Calculated properties

r2SCAN+rVV10 shifted to the HSE06 gap gives C5H16N2O11S2U [#2] a photon energy at which the direct absorption coefficient reaches 1 μm⁻¹ of 4.16 eV, a computed absorption threshold measured from the band-gap energy of 0.02 eV, a photon energy at which the direct absorption coefficient reaches 10 μm⁻¹ of 4.36 eV, an α_direct at λ = 589 nm of 0.00 per μm and an ideal PCE at 0.5 μm absorber thickness (direct transitions only) of 0.0 %.